DFT results

- GaAlO3 in Cm, -4.5% biaxial strain in the (001) plane, other dimensions held: DFT-PBEsol electron band mass 0.34 m_0
- ordered Zr0.25Ti0.75O2 in P-4m2, pressurized to 16 GPa: GLLB-SC electron band mass 0.82 m_0
- Cu3NbSe3S in R3m, +2% biaxial strain in the (11-20) plane, other dimensions held: DFT-PBE (remark: doubtful) electron band mass 1.14 m_0
- AlBN2 in Pmm2, pressurized to 2 GPa: DFT (LDA) electron band mass 0.51 m_0
- Hf2ZrTiO8 in Cm, -3% biaxial strain in the (010) plane: DFT-PBE electron band mass 0.90 m_0
- Hf5SnN8 in R-3m: DFT-PBEsol electron band mass 0.31 m_0
- SiO2 (silica) in C2/c: DFT-PBEsol electron band mass 0.55 m_0; vs measured: SiO2 (amorphous): electron mass = 0.5 m_e (film, tunnelling effective mass, thermally grown thin oxide, Fowler-Nordheim tunnelling)
- Na3ScF6 (sodium hexafluoroscandate) in Fm-3m, in the Na3AlF6 lattice: WC (remark: doubtful: a control may not isolate what it is meant to, or may not be quite as described) electron band mass 0.58 m_0
- hexagonal LiO in P63/mmc, +0.5% uniaxial strain along [11-20]: DFT-PBE electron band mass 0.92 m_0
- ordered Hf0.5Zr0.5SnS4 in C2/m, uniaxial strain ∥ [010]: +0.5%: DFT-PBEsol (remark: doubtful: the gap is so narrow that the bands may be inverted) electron band mass 0.16 m_0
- ordered Sn0.5Ge0.5S0.5Se0.5 in Pmc21: rev-vdW-DF2 electron band mass 0.30 m_0
- Ti2HfSr3O9 in P4/mmm: DFT-PBEsol electron band mass 0.61 m_0
- Li4H3O3I in P21/m: LAK electron band mass 0.49 m_0
- KNaSbNbO6 in F-43m, +3% equibiaxial strain in (110): DFT-PBEsol (remark: doubtful) electron band mass 0.33 m_0
- GeSi2O6 in C2: DFT (LDA) electron band mass 0.51 m_0
- Zr2LaNaO6 in P4/mmm: DFT-PBEsol (remark: doubtful) electron band mass 0.58 m_0